Task: estimate the r2SCAN+rVV10 result for the reaction Si-H + HCl → Si-Cl + H2 of one molecule with one Si-H bond in hydrogenated amorphous silicon (a-Si:H) containing 10% hydrogen (H12Si108 supercell) (one 1.49 Å site chosen for a low transition-state energy, attacked Si having nearest neighbours H (1.49 Å) and Si (2.40, 2.44, 2.47 Å), leaving H having 1 Si) (remark: a learned potential made the glass; other bonds change too; some cells of the glass have a lower form; the highest of 2 saddles; a higher saddle may lie on the way).
Answer: zero-point vibrational energy (ZPVE) correction to the saddle-point energy relative to the free molecule and the gas-free glass 0.01 eV

Task: estimate the PBEsol on r2SCAN+rVV10 geometries result for a t-ZrO2 (101) slab in vacuum (P42/nmc, 6 cation layers) (orientation given for a 3.6 × 3.6 × 5.2 Å bulk cell, uncapped, indium doping in the second cation plane, 2 In in place of Zr with 1 oxygen vacancy per 45 Å² cell) (remark: the same calculation in r2SCAN+rVV10 missed its lab check; the doped film is only metastable with the dopants in the middle; includes a rearrangement of a face with the dopants in the middle).
Answer: In segregation energy from the middle of the slab, negative values favourable -0.401 eV per In

Q: What does rev-vdW-DF2 with spin-orbit coupling give for a van der Waals bilayer of WSSe in AbA BcB registry with the S sides of its two S-W-Se layers facing each other (out-of-plane pressure of 4 GPa, stacking labeled bottom to top, anions in uppercase) (remark: not checked against measurements)?
A: The computed electronic band gap is 0.7 eV.

Task: estimate the LAK on r2SCAN geometries result for a Zn atom (bonded to 4 O at 1.95 to 2.11 Å) in amorphous ternary oxide containing gallium and zinc in a mole ratio of 1 to 1 (defect-free, melt-quenched sample 6) (remark: such values missed their lab check; a learned potential made the glass).
Answer: ⁶⁷Zn quadrupole coupling constant (C_Q) 35.8 MHz

Q: What does r2SCAN+rVV10 give for a polar o-phase (Pca21) HfO2 (100) film with 6 layers of metal ions and vacuum on both sides (top and bottom surfaces each with 2 adsorbed H2O per 25 Å² cell, polar direction c) (remark: this method missed its lab check; the bare film is only metastable)?
A: The E_ads per H2O on the clean slab (negative if exothermic) is -1.606 eV.

Q: What does optB88-vdW on rev-vdW-DF2 geometries give for an ordered monolayer of the carboxylic acid C7HF5O2 (R-COOH → RCOO* + ½ H2, R = pentafluorophenyl) on bare Au(111) (3.43 molecules per nm², 2 per cell) (remark: not checked against measurements; noisy by about 0.05 eV; without the herringbone reconstruction)?
A: The work function of the unfunctionalized surface is 5.50 eV.

Task: estimate the r2SCAN on HSE06 geometries result for the (Li_Al + O_N) complex in wurtzite aluminum nitride in #186 (charge +1, spin 1, about Cs symmetry, nucleus: O with 3 Al at 1.87 to 1.88 Å and 1 Li at 1.94 Å, part of the defect, 3.45 Å from the atom with the most spin).
Answer: ¹⁷O quadrupole coupling constant 2.41 MHz and net spin within the atom's Voronoi cell 0.003 electrons

Q: What does DD-PBE0 on HSE06 geometries give for the (Sn_Si + Zr_Si) complex in α-quartz silica (charge +1, spin 1/2, about C1 symmetry, nucleus: Si with 4 O at 1.60 to 1.61 Å, 3.38 Å from the atom with the most spin) (remark: the isotropic part lacks core polarization)?
A: The isotropic ²⁹Si hyperfine parameter A_iso is 1.02 MHz and the ²⁹Si dipolar hyperfine coupling T (A∥ = a_iso + 2T) is -0.39 MHz.

Task: estimate the rev-vdW-DF2 result for CH3O on acac-precovered Ir(111) (1.9 acac/nm²) (1.61 nm² cell, acac: acetylacetonate).
Answer: smallest bond length between O of the adsorbate and Ir of the surface 2.00 Å, d_C–H of the adsorbed species 1.11 Å and d_C–O of the adsorbed species 1.40 Å

Task: estimate the r2SCAN result for an O atom (bonded to 3 Ga; 3.03 Å from the defect) at interstitial H (charge -1; as H on metal; nearest metals Ga at 1.5 Å, Ga at 2.5 Å, Ga at 2.8 Å, Ga at 3.0 Å and Ga at 3.2 Å) in amorphous Ga2O3 (remark: such values missed their lab check; a learned potential made the glass; usually not the lowest form at this charge; includes a lasting rearrangement of the glass).
Answer: ¹⁷O C_Q 6.52 MHz and quadrupole asymmetry parameter η 0.44

Q: What does optB88-vdW//rev-vdW-DF2 give for Ni(CH2CHCH2)2 adsorbed on Ni-terminated δ-Ni2Si(100) (axes b < a < c) precovered with 22.9 Ni per nm² (simulation cell of 1.05 nm² in the surface plane) (remark: the same calculation in rev-vdW-DF2 missed its lab check on clean surfaces; close to its periodic image, so may depend on the cell's size; an adsorbed state may be short-lived)?
A: The ΔE_ads (negative for stable adsorption) is -3.63 eV and the change in adsorption energy relative to the clean surface (positive = weaker binding) is -0.71 eV.

Q: What does harmonic transition-state theory on rev-vdW-DF2 give for RhCl(PF3)2* → RhCl(PF3)* + PF3* on CH3-precovered Rh(111) (6.4 CH3/nm²) (simulation cell of 1.57 nm² in the surface plane) (remark: this method missed its lab check on clean surfaces' barriers; the barrier may be too high, as the path starts above the reactants' lowest state; any barrier to entering the layer is left out; may be too fast, as any rise to the separated fragments isn't counted)?
A: The log₁₀ of the reaction probability per gas-surface collision at 300 °C, without blocking by the layer is 0.0.

Task: estimate the r2SCAN-D4//rev-vdW-DF2 result for solid Pt(cod)(Me)Br (P212121 molecular crystal, primitive cell of 4 formula units) (remark: the same calculation in rev-vdW-DF2 missed its lab check on differences between like compounds).
Answer: electronic sublimation energy (no vibrational corrections) 104.4 kJ/mol, ΔH_sub(298 K) 100.9 kJ/mol and dispersion component (D4) of the static energy of sublimation 55.8 kJ/mol

Q: What does RPBE on r2SCAN geometries give for Sn_i in amorphous Ru70Ta30 (initial guess: largest voids, structure relaxed, mean across sites) (remark: the same calculation in r2SCAN missed its lab check; a learned potential made the glass; single hops understate the barrier to diffusion)?
A: The lowest barrier for a single hop is 1.68 eV.

Q: What does rev-vdW-DF2 give for CH2C(ads) → CHC(ads) + H(ads) on Al-terminated D023-ZrAl3(110) (remark: not checked against measurements)?
A: The reaction energy E_rxn, non-interacting separate adsorbates is 0.55 eV.

Task: estimate the ωB97X-D3(BJ) result for the protolytic elimination of HBr from TiH3Br + H2 to form TiH4 in the gas phase.
Answer: 298 K reaction entropy at 1 bar 8.7 J/(mol K) and reaction zero-point energy change ΔE_ZPE 0.2 kJ/mol